Computed values

monoclinic CsInP$_{2}$ (P2$_{1}$) | r²SCAN+rVV10 | net magnetization 0.00 Bohr magnetons per atom
hexagonal LaMg$_{3}$N$_{3}$ (P6$_{3}$/m) | r2SCAN meta-GGA | net magnetization 0.00 Bohr magnetons per atom
Na13Ca2U2P3 (P-3m1) | r2SCAN meta-GGA | net magnetization 0.00 Bohr magnetons per atom
hexagonal PaPtGe (P$\bar{6}$m2) | r2SCAN meta-GGA | net magnetization 0.00 Bohr magnetons per atom